Calculated properties

According to r2SCAN+SOC, BaRhCu2 in R-3m has a formation energy of -0.11 eV/atom.